Simulation summary

At the PBEsol level, Ge9SiSn2 in Cm shows an energy of mixing from Ge3Si and Ge3Sn in the Cm structure of 4.625 meV/atom.